Computed values

Crystal & Symmetry & System & Functional & Remark & Total net spin on niobium atoms [electrons] & Total net spin on silicon atoms [electrons] \\
\hline
diamond cubic Si & Fd-3m, no. 227 & Nb_i center, charge q = +1, electron spin 1, symmetry ≈ C_3v & r2SCAN on HSE06 geometries & sensitive to the k-mesh & 0.73 & 1.26 \\